First-principles data

amorphous InGaZnO4 of low density (4.75 g/cm³), Zn atom (bonded to 4 O; 3.40 Å from the defect) at an O vacancy holding one H (charge +1; as H on metal; the missing O was bonded to 2 In, 1 Ga and 1 Zn; nearest metals Ga at 2.0 Å, In at 2.0 Å, In at 2.5 Å, Zn at 2.8 Å and Zn at 3.5 Å); r²SCAN (remark: not checked against measurements; a learned potential made the glass; without the cell's charged background, about 0.2 eV higher per unit of positive charge; with the core hole its sign may differ); initial-state Zn 1s binding-energy shift (relative to its element's mean in the defect-free film): -0.06 eV; initial-state Zn 1s binding-energy shift (relative to the same atom without the defect): 0.07 eV